Simulation summary

r²SCAN-L gives rhombohedral CoPd intermetallic (R-3m) (at 9 GPa) a magnetization M of 1.06 Bohr magnetons per atom. When CoPd (Fm-3m) at ambient pressure is measured, the saturation moment per atom is 1.16 μB (extrapolated to 0 K and infinite field, magnetic induction).
AM05 predicts that cubic Pb3GeO (Pm-3m) (remark: doubtful) has a mean density of states in a window of roughly ±0.2 eV centred on EF of 0.283 states/eV per atom.